formula & space group & method & E$_f$ [eV/atom] \\
\hline
PtPdBa$_2$Ge$_6$ & Amm2, orthorhombic & r²SCAN & -0.63 \\
CdPbSe$_2$ & P$\bar{4}$m2, tetragonal & vdW-DF-C09 & -0.38 \\
Nb$_3$AsP$_2$ & P$\bar{6}$m2, hexagonal & r2SCAN+SOC & -1.00 \\
Al$_2$CuPS$_2$ & I$\bar{4}$m2, tetragonal & r²SCAN & -0.89 \\